First-principles data

Q: What does HSE06 give for an N vacancy with added F near the interface of SiO2 on the polar faces of GaN (1.3 Å into the GaN from interface 1, the Ga face, (0001), of GaN against SiO2) (remark: one site in one model; a metastable level; its depth differs with its charge; this method missed its lab check)?
A: The defect transition level (+2/+1) above E_V of GaN is 2.19 eV and the defect transition level (+1/0) above E_V of GaN is 2.06 eV.

Task: estimate the r2SCAN result for oxygen vacancy (V_O) in the vicinity of the Al2O3/GaN(0001) interface (depth 3.8 Å in a-Al2O3 from interface 2 with the N face (000-1) of GaN, site with 4 Al neighbours) (remark: one site in one model; one charge is only metastable; the glass itself may hold the carrier; the same calculation in HSE06 missed its lab check).
Answer: defect transition level (+1/0) above E_V of GaN 2.60 eV